amorphous InGaZnO₄ quenched at 3 K/ps, O atom (bonded to 1 In, 1 Ga and 2 Zn at 1.82 to 2.24 Å), defect-free, melt-quenched sample 3 by LAK on r2SCAN geometries (remark: such values missed their lab check; a learned potential made the glass) -> ¹⁷O QCC (C_Q) 2.07 MHz